formula & case & method & remark & log10 k_fwd (k_fwd in s⁻¹, adsorbed reactant) at 250 °C \\
\hline
amorphous HfO2 with 6.7 OH per nm² & reaction O-H* + Hf(OtBu)4 → O-Hf(OtBu)3* + tBuOH (Hf(OtBu)4 = tetrakis(tert-butoxo)hafnium) at a full inhibitor layer of ethanol (bound by EtOH + OH* → C2H5O* + H2O; 5.9 per nm²), 1.19 nm² cell, gas at 10 Pa & transition-state theory on HSE06-D3(BJ)//r2SCAN+rVV10 & not checked against measurements; a lower path may exist; crowded by its periodic images; from a constrained structure, not a true saddle; one patch of a glass that a learned potential made; with estimated vibrations & -46.2 \\
bare W(110) & reaction [C2H3O2]* + AlMe3 → Me* + [C2H3O2]AlMe2* (AlMe3 = trimethylaluminium) at a full inhibitor layer of acetic acid (bound by AcOH → C2H3O2* + ½ H2; 7.4 per nm²), less one molecule per cell,, 1.48 nm² cell, gas at 10 Pa & transition-state theory on optB88-vdW//r2SCAN+rVV10 & not checked against measurements; from a constrained structure, not a true saddle; with estimated vibrations & -12.0 \\
clean ruthenium (0001) surface & reaction HfCp(NMe2)3 → Hf(C5H5)(NMe2)2* + NMe2* (HfCp(NMe2)3 = (cyclopentadienyl)tris(dimethylamido)hafnium) at a full inhibitor layer of CF3COOH (bound by CF3COOH → C2O2F3* + ½ H2; 6.3 per nm²), less one molecule per cell,, 1.57 nm² cell, gas at 10 Pa & transition-state theory on optB88-vdW//r2SCAN+rVV10 & not checked against measurements; an unconfirmed saddle; the adsorbed precursor is ionized, so this holds only at about one per cell; the inhibitors move aside, over an unknown barrier; with estimated vibrations & -10.2 \\
dried amorphous SiO2, with strained, exposed Si and 1.4 free OH per nm² & reaction AsH3 → AsH2* + H* (opening one of the surface's Si-O bonds), 1.45 nm² cell, gas at 10 Pa & transition-state theory on ωB97M-V//r2SCAN+rVV10 & r2SCAN+rVV10 missed its lab check on sticking probabilities; one patch of a glass that a learned potential made; the slab has a lower form; with estimated vibrations & -0.9 \\